{"compound": "α-Ga2O3 (R-3c) with Ge on 1.56% of the Ga sites (6.5×10²⁰ cm⁻³)", "system": "periodic array of neutral dopants, at the undoped r2SCAN lattice, no spin-orbit coupling", "method": "TASK on r2SCAN geometries", "remark": "not checked against measurements", "calculated band gap of the undoped host [eV]": 4.573}
{"compound": "hydroxylated monoclinic HfO₂(1̄11) slab carrying 2.3 bridging and 2.3 terminal OH groups per square nanometer", "system": "band of the antisymmetric Si-Cl stretch of Cl bonded to Si (2 modes per cell) at the reacting site after the step O-H* + Si2Cl6 → O-Si(SiCl3)Cl2* + HCl (SiCl3 = trichlorosilyl), cell area 1.3 nm²", "method": "DFT-PBEsol", "remark": "not checked against measurements; the product may have lower forms", "infrared intensity (per cell, field normal to the surface) [km/mol]": 19}
{"compound": "amorphous In-Zn oxide (In:Zn = 1:2)", "system": "O atom (of a hydroxyl; neighbours Zn at 2.05 Å (which has 4 O), Zn at 2.10 Å (5 O), In at 2.30 Å (6 O); H at 0.969 Å; 0.97 Å from the defect) at interstitial H (charge +1; as a hydroxyl; nearest metals Zn at 2.4 Å, Zn at 2.5 Å, Zn at 2.6 Å, Zn at 2.7 Å and In at 2.7 Å), 1 eV broadening, energy scale calibrated to ZnO's measured peak", "method": "LAK with a full core hole on r2SCAN geometries", "remark": "not checked against measurements; a learned potential made the glass", "peak cross-section of the O K-edge absorption (1st of 3 peaks) [Mb]": 1.25, "peak cross-section of the O K-edge absorption (2nd of 3 peaks) [Mb]": 0.96, "peak cross-section of the O K-edge absorption (3rd of 3 peaks) [Mb]": 0.51}
{"compound": "amorphous InGaZnO4 with 6.9 OH per nm²", "system": "band of the O-H stretch of hydrogen-bonded OH bonded to Ga and In (one mode per cell) at the reacting site after the step O-H* + O-SiH2(NEt2)* → (O)2SiH2* + HNEt2 (earlier: SiH2(NEt2)2 binds at O-H and loses NEt2 as HNEt2), 1.2 nm² cell", "method": "rev-vdW-DF2", "remark": "one small patch, and a learned potential made the glass; the product may have lower forms", "mean length of the stretching bonds [Å]": 0.999}
{"compound": "bare (001) surface of C54-TiSi₂", "system": "Hf atom (bonded to 4 N, and to 2 Si of the surface) of intact adsorbed Hf(NEtMe)4, surface coverage 0.64 nm⁻²", "method": "PBEsol ΔSCF on r2SCAN+rVV10 geometries", "remark": "its lab check passed, but had no case like this; the thin slab distorts; the surface is metastable, as it has a lower form; its calibration, in a metal, may not carry over; less sure for a transition metal in a compound", "core-level Hf 4f7/2 binding energy (from the Fermi level, calibrated to one measured line) [eV]": 15.41}
{"compound": "bare bixbyite Y2O3(111)", "system": "surface O atom (bonded to H and 3 Y; 0.2 Å above the adsorbate-free surface's top heavy atom) beside reacted HCl (split into Cl (on Y) and H (on O)), coverage 0.52 per nm²", "method": "r2SCAN on r2SCAN+rVV10 geometries", "remark": "other products may be lower", "Bader charge of O (ground state) [e]": -1.42, "Bader charge of O (with the core hole, counting its charge) [e]": -0.85}
{"compound": "180° domain wall on (213̄0) in wurtzite-type AlN containing an Al vacancy", "system": "IDB* model, kink interval 2½ cells, step mechanism: kink motion, charge: -3, wall area per defect: 123 Å²", "method": "r2SCAN+rVV10", "remark": "not checked against measurements; uncorrected for its images' field, which can attract the wall", "highest overall climb for the wall to pass the defect (easier direction) [eV]": 2.279, "highest overall climb for the wall to pass the defect (harder direction) [eV]": 2.311}
{"compound": "surface step Co(Me-amd)* + O* → Co* + CH₃NC(CH₃)(O)NCH₃* on the Co(0001) surface", "system": "Me-amd: N,N'-dimethylacetamidinate", "method": "harmonic transition-state theory on r2SCAN+rVV10//rev-vdW-DF2", "remark": "the same calculation in rev-vdW-DF2 missed its lab check on barriers", "log10 of the forward rate constant in s⁻¹ (200 °C, per site at unit coverages)": -2.8, "log10 of the forward rate constant in s⁻¹ (300 °C, per site at unit coverages)": -0.1, "log10 of the forward rate constant in s⁻¹ (400 °C, per site at unit coverages)": 1.8, "log10 of the backward rate constant in s⁻¹ (300 °C, per site at unit coverages)": 12.8}
{"compound": "CdMg₃Te₄", "space_group": "P4̄3m", "system": "silicon replacing tellurium, chemically ordered alloy", "method": "hybrid DFT (HSE06)", "emission width at 300 K (hole capture at charge -1) [eV]": 0.39}
{"compound": "strontium- and germanium-codoped wurtzite GaN, with 8.33% and 8.33% of cation sites occupied, respectively", "system": "zero stress, single Ga₄₀Sr₄Ge₄N₄₈ SQS, homogeneous polarization switching via the nonpolar h-BN-like phase", "method": "DFT-PBEsol", "remark": "not checked against measurements", "switching barrier [meV per formula unit]": 422.3, "energy of the reversed state relative to the start, with the dopants left in place [meV per formula unit]": 3.5, "spontaneous polarization (half the charge switched along c) [μC/cm²]": 129.2}
{"compound": "purple plague (AuAl₂)", "space_group": "Fm3̄m", "system": "Brᵢ diffusion, highest-lying saddle configuration for diffusion in 3D, bromine neighboured by 5 Al and 2 Au, host aluminum dislodged from lattice sites", "method": "DFT (r2SCAN)", "Bader charge of Br [e]": -0.81, "Bader volume of Br [Å³]": 22.9}
{"compound": "hydroxyl-covered (0001) face of alpha-Al₂O₃ with 15.3 bridged OH groups/nm²", "system": "band of the O-H stretch of OH bonded to two Al (the higher in wavenumber of 2 such; 3 modes per cell) at the reacting site before the step O-H* + Si(nPr)Cl3 → O-Si(nPr)Cl2* + HCl, cell area 1.4 nm²", "method": "r2SCAN+rVV10", "mean length of the stretching bonds [Å]": 0.957, "Cartesian force constant between the bond's two atoms (along the bond) [eV/Å²]": 51.1}
{"compound": "gaseous Hf(OEt)4", "system": "name: tetraethoxohafnium", "method": "binary-encounter-Bethe (BEB) theory on G0W0 levels//ωB97X-D3(BJ)", "remark": "not checked against measurements", "total electron-impact ionization cross section at 10 eV [Å²]": 0.0555, "total electron-impact ionization cross section at 12 eV [Å²]": 1.23, "total electron-impact ionization cross section at 15 eV [Å²]": 4.42, "total electron-impact ionization cross section at 20 eV [Å²]": 12.1, "total electron-impact ionization cross section at 30 eV [Å²]": 23.4, "total electron-impact ionization cross section at 50 eV [Å²]": 33.1}
{"compound": "O-deficient, Pr-doped monoclinic HfO₂ (P21/c), 18.8% of cation sites holding Pr and 4.69% of O sites empty for charge neutrality", "system": "stress-free, Hf₂₆Pr₆O₆₁ SQS supercell, one configuration", "method": "DFT-PBEsol", "remark": "not checked against measurements", "shortest edge of the pseudocubic cell [Å]": 5.198, "middle edge of the pseudocubic cell [Å]": 5.243, "longest edge of the pseudocubic cell [Å]": 5.328}
{"compound": "Ru-for-Co substitution at the coincidence-site-lattice interface of CoSi₂(111) (Si-terminated) and TaN(0001) (WC-type, N-terminated)", "system": "areal solute density 1/0.86 nm⁻², commensurate 7:12 surface cells, θ = 10.9°, ε(TaN) = -2.2%, -2.2%", "method": "RPBE", "remark": "not checked against measurements; an idealized interface, with no sites tried inside the TaN; a lower structure may exist; the clean interface may be only metastable", "segregation energy from a substitutional site in bulk CoSi2 (negative if bound) (most stable site) [eV]": -1.02}
{"compound": "(111) surface of TiN with a full NH overlayer where the next nitrogen layer would lie", "system": "F atom (in F4S, which has no bond to the surface; bonded to S; accepting an H bond from N; one of 2 alike) of reacted SF6 (split into F4S (with no bond to the surface) and 2 × F (on Ti)), surface coverage 1.08 nm⁻²", "method": "r2SCAN ΔSCF on r2SCAN+rVV10 geometries", "remark": "its lab check passed, but had no case like this; an idealized termination; other products may be lower; a charge-transfer final state, so the main line may lie higher", "core-level F 1s binding energy (from the Fermi level, calibrated to one measured line) [eV]": 685.42}